Simulation summary

Pb3ZrTi2O9 (Pm), +1.2% biaxial strain in the (001) plane by DFT (PBE) (remark: doubtful) => conduction-band effective mass 1.00 mₑ
SrAl2HfO6 (Imm2) by DFT (PBEsol) => conduction-band effective mass 1.16 mₑ
strontium tin oxide (SrSnO3) (#65), in the SrTiO3 lattice by GLLB-SC => conduction-band effective mass 0.29 mₑ
rubidium sodium sulfide (RbNa5S6) (#38), ε_biax = +3% in the (010) plane by DFT-LDA => conduction-band effective mass 0.37 mₑ